Calculated properties

Within r2SCAN-D4/SMD//B3LYP-D4 with no outer waters, the complexation equilibrium [Hg(H2O)6]²⁺ + C2H3O2⁻ ⇌ [Hg(C2H3O2)(H2O)3]⁺ + 3 H2O in water (ligand, in any protonation state: acetate) (remark: the same calculation in ωB97M-V/SMD missed its lab check; the method's mean absolute error on like measurements is 8.8 log units) is found to have a log10 K_assoc at T = 25 °C of 11.0.
[Sr(H2O)9]²⁺ + C4H4O6²⁻ = [Sr(C4H4O6)(H2O)7] + 2 H2O (aqueous) (ligand, in any protonation state: L-tartrate) was studied in PBE0-D3(BJ)/SMD//B3LYP-D4 with no outer waters (remark: the same calculation in ωB97M-V/SMD missed its lab check; the method's mean absolute error on like measurements is 8.8 log units), where its log10 K_assoc at T = 25 °C equals 3.1.